NaCl-type GaN with Y substituting 25% of the cations, fully relaxed Ga$_{36}$Y$_{12}$N$_{48}$ supercell, one special quasi-random structure
functional: DFT (PBEsol)
remark: not checked against measurements
a-axis length: 4.458 angstrom

H-passivated Si(111) (one H per top-layer Si) after substitution of Cl for H at 2.6 nm⁻², recoil ejection of SiCl from the surface, 1.15 nm² cell, 0 K, one simulation of a 9.603 eV kick along the outward normal to the whole SiCl unit, which is anchored by 3 Si-Si bonds and whose Si sits 2.08 Å below the top atom
functional: r2SCAN molecular dynamics
out-of-plane translational kinetic energy of the SiCl group at time 9.69 fs: 8.68 eV
out-of-plane translational kinetic energy of the SiCl group at time 20.19 fs: 6.51 eV
out-of-plane translational kinetic energy of the SiCl group at time 33.98 fs: 3.98 eV
out-of-plane translational kinetic energy of the SiCl group at time 49.37 fs: 2.62 eV
out-of-plane translational kinetic energy of the SiCl group at time 69.17 fs: 1.67 eV
out-of-plane translational kinetic energy of the SiCl group at time 93.37 fs: 1.02 eV

monoclinic P21/c ZrO$_2$ co-doped with Ba (3.12%) and Nb (6.25%) on the cation sublattice, fully relaxed Zr$_{29}$Nb$_2$BaO$_{64}$ supercell, one special quasi-random structure
functional: HSE06 hybrid DFT
remark: not checked against measurements
theoretical band gap (counting any defect levels): 4.39 eV

monoclinic gallium sesquioxide, vacancy on Ga's site, tetrahedral Ga site, q = -3, free-carrier scattering neglected, defect concentration 1 × 10²⁰ cm⁻³, lattice parameters b < c < a
functional: r2SCAN + T-matrix and Boltzmann transport
remark: this method missed its lab check on dopants that give free carriers; the defect's scattering is probably a little low; the change in the bonds probably reaches beyond the atoms calculated; a lower structure may have been missed; this charge state may not be the stable one
a-axis phonon thermal conductivity at 300 K: 10.9 W m-1 K-1
lattice thermal conductivity along the b axis at 300 K: 16.1 W m-1 K-1
κ$_{lat}$ normal to the ab plane at 300 K: 13.5 W m-1 K-1

gas-phase ion-pair formation e⁻ + AlCl2(dmp) → AlCl2⁻ + dmp⁺ (rearranged) + e⁻, dmp: 3-dimethylaminopropyl
functional: PBE0-D3(BJ)//ωB97X-D3(BJ)
remark: not checked against measurements
thermochemical reaction threshold ΔE(0 K): 7.41 eV

amorphous In-Ga-Zn oxide (In:Ga:Zn = 4:1:1), O atom (bonded to 2 In and 1 Ga at 1.83 to 2.14 Å), defect-free, quenched sample 2
functional: r2SCAN meta-GGA
remark: such values missed their lab check; a learned potential made the glass
C_Q (e²qQ/h) of ¹⁷O: 4.70 MHz
asymmetry η$_Q$ of the quadrupole coupling tensor: 0.83

(0001)-oriented α-Al$_2$O$_3$ with a hydroxylated surface (15.3 bridging OH sites/nm²), band of the antisymmetric C-H stretch of CH3 bonded to N (the lower in wavenumber of 2 such; 2 modes per cell) at the reacting site after the step O-H* + SiMe2(NMe2)2 → O-SiMe2(NMe2)* + HNMe2, in-plane cell area of 1.4 nm²
functional: r2SCAN+rVV10
remark: the product may have lower forms
average interatomic distance in the bonds that stretch: 1.100 angstrom
Cartesian harmonic force constant k coupling the two atoms along their bond: 27.8 eV/Å²

Au + Pb system (two neutral atoms in free space), lowest-lying state found, unrestricted orbitals
functional: scalar-relativistic Hartree-Fock
remark: unlike r2SCAN's
excess of α over β electrons at an interatomic distance of 1.6 Å: 3

amorphous HfO2 on amorphous Al2O3, mean line of the regular O atoms inside the amorphous Al2O3 in a stack
functional: HSE06 ΔSCF
remark: one small model of the interface; the band offset between the layers probably has the wrong sign
oxygen 1s binding energy minus its average over the interior of the amorphous HfO$_2$ layer: 0.78 eV

gas-phase dissociative ionization e⁻ + SnH2(NMe2)2 → SnH2(NMe2)⁺ + NMe2 + 2 e⁻
functional: ωB97M-V//ωB97X-D3(BJ)
remark: not checked against measurements
thermochemical reaction threshold ΔE(0 K): 9.10 eV

gas-phase dissociative ionization e⁻ + Hf(CH2SiMe3)Cl3 → HfCl3⁺ + CH2SiMe3 + 2 e⁻
functional: B2GP-PLYP-D3(BJ)//ωB97X-D3(BJ)
remark: not checked against measurements
thermochemical reaction threshold ΔE(0 K): 11.38 eV

CH4 adsorbed on amorphous HfO2 with 6.7 F per nm², coverage 0.84 per nm², intact
functional: r2SCAN+rVV10
remark: one small patch, and a learned potential made the glass; the surface is metastable, as it has a lower form
shortest H-Hf bond length between adsorbate and surface: 2.72 angstrom
maximum change in C–H bond length upon adsorption: 0.006 angstrom